1. ferroelectric lithium metatantalate (space group R3c, rhombohedral), C interstitial (Cᵢ): HSE06 (remark: a lower state may be missing; the host's gap is unsure; this method missed its lab check) transition level (0/+4) above Ev 4.00 eV, transition level (0/+4) below Ec 1.42 eV